Calculated properties

According to r2SCAN on r2SCAN+rVV10 geometries, a surface Zn atom (bonded to 3 O, and to Cl of the adsorbate; level with the adsorbate-free surface's top heavy atom; Zn-O 1.94 to 2.08 Å, Zn-adsorbate Cl 2.29 Å) beside reacted HCl (split into Cl (on Zn) and H (on O)) on bare w-ZnO(10-10) (surface concentration Γ = 0.75 nm⁻²) (remark: other products may be lower) has a Zn Bader charge (ground state) of 1.26 e and a Bader charge on Zn in the core-hole state, including the charge of the hole of 1.83 e.
According to r2SCAN on r2SCAN+rVV10 geometries, a Cl atom (bonded to Ga; one of 3 alike) of intact adsorbed GaCl3 on α-cristobalite SiO2(101) surface with 2.4 OSi(CH3)3 and 2.4 OH groups per nm² (surface concentration Γ = 0.61 nm⁻²) (remark: one of several forms of this termination) has a Cl Bader charge (ground state) of -0.57 e, a Bader charge on Cl in the core-hole state, including the charge of the hole of 0.13 e, a change in adsorbate Bader electron population from the ground state to the core-hole state (overestimates electron transfer) of 0.12 and a highest minus lowest initial-state Cl 2p3/2 core-level shift (CLS) among like atoms of 0.23 eV.
At the harmonic transition-state theory on optB88-vdW//rev-vdW-DF2 level, the reaction MoCp(CO)2(NO)* → MoCp(CO)2* + NO* on Mo(321) precovered with 10.8 O per nm² (surface cell area 1.67 nm²) (remark: the same calculation in rev-vdW-DF2 missed its lab check on clean surfaces' barriers; may be too fast, as any rise to the separated fragments isn't counted) shows a 200 °C forward rate constant, log10(k/s⁻¹) of 4.9, a 300 °C forward rate constant, log10(k/s⁻¹) of 6.3, a 400 °C forward rate constant, log10(k/s⁻¹) of 7.3 and a log10 γ (reaction probability per gas-phase collision with the surface, no blocking by the layer, 300 °C) of 0.0.
According to r2SCAN+rVV10, a ferroelectric Pca2_1 ZrO2(001) film sandwiched between Mo(110) electrodes under short-circuit conditions (8 cation planes thick, bcc Mo strained to fit the film, abrupt single-domain model, polarization counted from cubic fluorite, with 1/2 O removed and 1/2 F added for each outermost cation at its top interface, polarized toward the top interface, planes counted from the interface that the polarization points away from) (remark: not checked against measurements) has a mean net Bader charge on the cations of cation layer 1 of 2.46 e, a mean net Bader charge on the cations of cation layer 2 of 2.68 e, a mean net Bader charge on the cations of cation layer 3 of 2.68 e, a mean net Bader charge on the cations of cation layer 4 of 2.68 e, a mean net Bader charge on the cations of cation layer 5 of 2.68 e and a mean net Bader charge on the cations of cation layer 6 of 2.68 e.
At the r2SCAN with a full core hole level, an O atom (neighbours Zn at 1.89 Å (which has 4 O), Zn at 2.04 Å (5 O), Zn at 2.09 Å (4 O), Zn at 2.10 Å (4 O)) in amorphous phase of In-Ga-Zn-O with 1:1:2 cation stoichiometry (no defects, quench #6, broadening = 1 eV, energy calibrated to expt. ZnO peak) (remark: not checked against measurements; a learned potential made the glass) shows an absorption cross-section at the only O K-edge peak of 1.28 Mb.
At the r2SCAN+rVV10//rev-vdW-DF2 level, the reaction Ru(tmm)(CO)3(g) + HCHO(g) → Ru(s) + CH3CCH(g) + 1/2 C2H2(g) + 4 CO(g) + 3/2 H2(g) (tmm: trimethylenemethane) (remark: this method missed its lab check, putting depositions too far uphill) shows a ΔEel for the reaction of 5.89 eV, a free energy of reaction, ΔGr, at 200 °C and a partial pressure of 1 bar for each gas of 1.84 eV, a free energy of reaction, ΔGr, at 300 °C and a partial pressure of 1 bar for each gas of 1.11 eV and a free energy of reaction, ΔGr, at 400 °C and a partial pressure of 1 bar for each gas of 0.38 eV.
At the r2SCAN+rVV10 level, the removal of one surface atom as H2O(g) on initially bare α-MoO3(010), after adsorbing 10.8 HCl per nm² (1.29 nm² cell) (remark: not checked against measurements; a rebuilt layer, which a real surface needn't reach; an upper bound; the slab may be too thin) shows an E_removal (easiest site found, any ligands from the surface) of 0.68 eV.
At the HSE06 on r2SCAN geometries level, a Ga atom (bonded to 4 O; 3.52 Å from the defect) at interstitial H (charge +1; as a hydroxyl; nearest metals Ga at 2.4 Å, Ga at 2.5 Å, Zn at 2.8 Å, Zn at 2.8 Å and Ga at 3.0 Å) in amorphous GaZnO_x (Ga/Zn = 1/1) (remark: such values missed their lab check; a learned potential made the glass) shows a ⁷¹Ga quadrupolar coupling constant C_Q of 14.9 MHz.
At the r²SCAN level, an O atom (bonded to 2 Ga and 1 Zn; 3.90 Å from the defect) at interstitial H (charge -1; as H on metal; nearest metals In at 1.8 Å, Zn at 1.9 Å, Zn at 2.5 Å, Zn at 3.0 Å and Zn at 3.0 Å) in amorphous phase of In-Ga-Zn-O with 1:3:6 cation stoichiometry (remark: such values missed their lab check; a learned potential made the glass; usually not the lowest form at this charge) shows a C_Q(¹⁷O) of 4.68 MHz and an electric field gradient asymmetry parameter of 0.59.
At the r2SCAN+rVV10 level, a ferroelectric Pca2_1 Hf0.5Zr0.5O2(001) film sandwiched between Mo(110) electrodes under short-circuit conditions (8 cation planes thick, ordered alloy, bcc Mo strained to fit the film, abrupt single-domain model, polarization counted from cubic fluorite, with Mo in place of all the outermost cations and 1 O added for each outermost cation at its top interface, polarized away from the top interface, planes counted from the interface that the polarization points away from) (remark: not checked against measurements; the film became distorted at an interface) shows a N(EF) in cation plane 1 of 1.3 per eV per cation, a N(EF) in cation plane 2 of 0.026 per eV per cation, a N(EF) in cation plane 3 of 0.0020 per eV per cation, a N(EF) in cation plane 4 of 0.00013 per eV per cation, a N(EF) in cation plane 5 of 4.1e-05 per eV per cation and a N(EF) in cation plane 6 of 0.00047 per eV per cation.
According to r2SCAN+rVV10, a surface Si atom (bonded to 4 N; 0.6 Å below the adsorbate-free surface's top heavy atom; one of 3 alike) beside intact adsorbed SiMe3(NMe2) on clean β-Si3N4(10-10) surface (surface concentration Γ = 0.76 nm⁻²) (remark: a bond of the surface opens) has a distance from Si to its nearest bonded N neighbour of 1.68 Å and a largest bond length d(Si–N) of 2.08 Å.
According to DD-RSH-CAM, a Sr atom occupying a Zr lattice site in HfZrO4 (P-1, #2) (ordered phase of the alloy) (remark: a further charge may be stable) has a most positive stable charge of 1 e and a minimum stable charge state of -2 e.
At the r2SCAN+rVV10 level, one H2 molecule in amorphous-phase CaMgSi2O6 (deepest energy well in a single cell, centered 2.56 Å from the closest atom of the undisturbed matrix, with a closest contact of 2.37 Å between H and O) (remark: not checked against measurements; a learned potential made the glass) shows a solution energy E_sol (gas-phase reference, negative = bound) of -0.05 eV and a ΔZPE of dissolution of 0.13 eV.
According to PBEsol, C_N in an amorphous-HfO2 stack between TiN(001) electrodes carrying 5.2×10¹⁴ additional O per cm² (at interface 1, in the electrode monolayer next to the oxide, with 1 Hf–defect and 5 Ti–defect bonds, 8.6×10¹³ cm⁻²) (remark: one site in one model; only its sign was checked against measurements) has a shift of the metal/oxide barrier for electrons (positive toward higher effective work function) of 0.08 eV.
According to LAK on r2SCAN geometries, a Ga atom (neighbours O at 1.82, 1.85 and 1.89 Å; H at 1.60 Å; nearest metal Zn at 3.01 Å; 1.6 Å from the defect) at an O vacancy holding one H (charge 0; as H on metal; the missing O was bonded to 3 Ga; nearest metals Ga at 1.7 Å, Ga at 1.9 Å, Ga at 2.3 Å, Zn at 3.4 Å and Zn at 3.7 Å) in amorphous GaZnO_x (Ga/Zn = 1/2) (remark: not checked against measurements; a learned potential made the glass; it may ionize in a larger cell; the isotropic part lacks core polarization; this form is never the stable one in HSE06) has a ⁶⁹Ga isotropic hyperfine coupling constant of 58.2 MHz, a principal ⁶⁹Ga hyperfine coupling constant of smallest magnitude of 44.3 MHz, a principal ⁶⁹Ga HFCC (middle in magnitude) of 48.6 MHz and a largest-magnitude principal value of the ⁶⁹Ga hyperfine tensor of 81.8 MHz.
At the HSE06-D3(BJ)//r2SCAN+rVV10 with a CCSD(T) cluster correction level, the etch step (*Si)(*SiH)2Si(OH) + H2O(g) + NH3(g) → (*SiH)2Si(OH)2 + *SiH + NH3(g) (H2O breaking the Si-Si back bond, with NH3 as the proton's relay) on Si(110) with a monolayer of H (one on each outermost Si atom) (1.25 nm² surface cell) (remark: r2SCAN+rVV10 missed its lab check on barriers; a higher saddle may lie on the way; the saddle covers only a later part of the step) shows a reaction barrier measured from the adsorbed initial state of 1.76 eV and an E(TS) − E(separated reactants) of 0.97 eV.
At the HISS level, an In DB (neighbors: 2 P, 1 O) near the Al2O3/InP(001) interface (In-terminated InP) (0.4 Å into the InP from interface 2, the lower cation-terminated (001) face of InP against Al2O3, total charge 0, reaction: In-H + H′2 → In-H′ + HH′) (remark: one path at one site in one model; not checked against measurements) shows an initial state (IS) energy with the noninteracting neutral passivated defect and H2 gas molecule as the reference of 0.11 eV and a TS energy vs. isolated neutral passivated site + H2(g) of 0.89 eV.
According to HISS, W in an interstitial position in alpha-Al2O3 (R-3c, #167) (total magnetic moment 0 μB for q = +6 and 1 μB for q = +5, metastable configuration at q = +5) (remark: the same atoms are lower as another defect; one charge is never the lowest (negative U); an unsure charge correction) has a mass-weighted structural difference ΔQ = (Σ mi ΔR_i²)^½ between charge states +6 and +5 of 1.09 amu^½ Å and a ΔR_max between charge states +6 and +5 of 0.07 Å.
At the PBEsol level, the band of the Ti-Cl stretch of Cl bonded to Ti (mixed with the antisymmetric Hf-O stretch of O bonded to three Hf and Ti; antisymmetric Hf-O stretch of OH bonded to two Hf; one mode per cell) at the reacting site after the step O-H* + TiCl4 → O-TiCl3* + HCl on hydroxylated monoclinic HfO2(-111), with 2.3 terminal OH and 2.3 bridging OH per nm² (1.3 nm² cell) (remark: not checked against measurements; the product may have lower forms; less sure, as it couples to atoms that were held) shows an IR intensity per cell with the field normal to the surface of 35 km/mol.
According to r2SCAN+rVV10, the ligand transfer F* + SiHCl(CH3)2 → H* + SiFCl(CH3)2, which hands H to a top Mg atom (originally bonded to 5 F) on MgF2(110) (1.58 nm² cell) has a ZPVE correction to the activation barrier from the adsorbed state of -0.06 eV, a ZPE correction to the transition-state energy (vs. separated reactants) of -0.03 eV and a zero-point correction to the adsorption energy before reaction of 0.03 eV.
According to transition-state theory on CCSD(T)//PBE0-D3(BJ), the gas-phase reaction HfEt(OMe)3 → HfH(OMe)3 + C2H4 (remark: not checked against measurements) has a log10 of the high-pressure-limit unimolecular rate constant k∞ in s⁻¹ at 300 °C of -1.5 and a log10 of the high-pressure-limit unimolecular rate constant k∞ in s⁻¹ at 400 °C of 0.6.
According to LAK on r2SCAN geometries, an O atom (bonded to 2 In and 2 Ga at 1.90 to 2.41 Å) in amorphous phase of In-Ga-Zn-O with 3:2:1 cation stoichiometry (quenched structure 3, no defects) (remark: such values missed their lab check; a learned potential made the glass) has a C_Q(¹⁷O) of -3.84 MHz.
At the B2GP-PLYP-D3(BJ)//ωB97X-D3(BJ) level, the gas-phase dissociative ionization e⁻ + Mo(CO)5(NMe3) → Mo(CO)5 + NMe3⁺ + 2 e⁻ (remark: not checked against measurements) shows a thermodynamic threshold energy at 0 K of 9.22 eV.
At the HSE06 level, oxygen interstitial near the heterointerface of an amorphous HfO2 film on amorphous In2O3 (within the a-In2O3 film, 1.0 Å away from interface no. 1, (1 Hf, 2 In)-coordinated at net charge +2, (2 Hf, 2 In)-coordinated at net charge -2) (remark: one site in one model; one charge is only metastable; the glass itself may hold the carrier; the defect moves or rebonds away from this site; not converged with the cell's size; its depth differs with its charge; this method missed its lab check) shows a (0/-1) charge transition level above the a-In2O3 VBM of 2.19 eV, a thermodynamic transition level (0/-1), energy below the conduction band minimum of amorphous In2O3 of -0.15 eV, a (0/-1) charge transition level above the a-HfO2 VBM of 2.47 eV and a thermodynamic transition level (0/-1), energy below the conduction band minimum of amorphous HfO2 of 3.09 eV.